First-principles data

| crystal | symmetry | case | method | remark | result |
|---|---|---|---|---|---|
| rhombohedral Ca2Co3Cu | R-3m | - | MACE-MPA-0 (machine-learned potential) | - | lowest optical phonon at the zone centre (negative if imaginary) 74.51 cm⁻¹ |
| tetragonal LaCuO | P4/nmm | same cell size and shape as LaAuO | DFT (r2SCAN) | doubtful | lowest optical phonon at the zone centre (negative if imaginary) -70.38 cm⁻¹ |
| trigonal AuSnBi | P3m1 | - | DFT (r2SCAN) | - | lowest optical phonon at the zone centre (negative if imaginary) 73.90 cm⁻¹ |
| rhombohedral Zr2VGa3 | R-3m | - | PET-OMat-S (machine-learned potential) | - | lowest optical phonon at the zone centre (negative if imaginary) 72.07 cm⁻¹ |
| orthorhombic Be2Cd2STe3 | Pmm2 | - | PET-MAD-S 1.6 (machine-learned potential) | - | lowest optical phonon at the zone centre (negative if imaginary) 29.63 cm⁻¹ |
| AgAl4 | R-3m | - | hybrid DFT (HSE06) | - | lowest optical phonon at the zone centre (negative if imaginary) 72.85 cm⁻¹ |
| rhombohedral Rb3Al2GaBi3H3 | R3 | +2% axial strain in the [1-100] direction | DFT (r2SCAN) | - | lowest optical phonon at the zone centre (negative if imaginary) 47.07 cm⁻¹ |
| tetragonal Sr3Sc2Cu2O5S2 | I4/mmm | - | DFT (PBEsol) | - | lowest optical phonon at the zone centre (negative if imaginary) 18.36 cm⁻¹ |
| monoclinic mercuric cyanamide | P2_1/c | +2.4% [001] uniaxial strain, lateral dimensions fixed | r2SCAN+rVV10 | - | lowest optical phonon at the zone centre (negative if imaginary) 31.44 cm⁻¹ |
| tetragonal Li2ClI | I-42d | +3% (001) biaxial strain, out-of-plane dimension fixed | DFT (r2SCAN) | - | lowest optical phonon at the zone centre (negative if imaginary) 60.71 cm⁻¹; mean electronic relative permittivity 2.729; long-wavelength refractive index (mean over directions) 1.652; birefringence (extraordinary less ordinary index) 0.004 |
| tetragonal tantalum monophosphide | I4_1md | -1.2% axial strain in the [001] direction | vdW-DF2 | - | lowest optical phonon at the zone centre (negative if imaginary) 126.3 cm⁻¹ |
| Mo2IrRh | P4/mmm | - | DFT (r2SCAN) | - | lowest optical phonon at the zone centre (negative if imaginary) 115.9 cm⁻¹ |